With HISS, we obtain for missing In atom with H added, near the boundary of amorphous HfO₂ on amorphous In₂O₃ (3.0 angstroms inside the In₂O₃ (amorphous) from interface 1) (remark: one site in one model; shallow levels aren't counted; includes a wider rearrangement of the stack) an equilibrium trap charge state with E_F at E_v of a-In₂O₃ of 4 e and a stable defect charge for the Fermi level at the bottom of the conduction band of amorphous In₂O₃ of -2 e.